Simulation summary

Crystal & Symmetry & Case & Method & Remark & Result \\
\hline
Zn3Hg2S2Se3 & Cm, no. 8 & neutral selenium vacancy (V(Se)) (next to 1 Hg and 3 Zn), pure-element reservoirs, 30-atom supercell & PBE & doubtful: it includes the strain energy of another functional's geometry & defect formation enthalpy ΔH_f 1.7 eV \\
GaInS3 (010) & Cm, no. 8 & 5.8 Å thin film & PBEsol & - & ionization energy 6.2 eV \\